Simulation summary

## Mg3(BO3)2 in No. 167
r2SCAN shifted to the HSE06 gap results
onset of direct absorption at 1 per μm: 6.90 eV
calculated onset above band gap: 0.95 eV
onset of direct absorption at 10 per μm: 7.47 eV
direct absorption at 589 nm: 0.00 per μm
efficiency of an ideal solar cell 0.5 μm thick by direct absorption: 0.0 %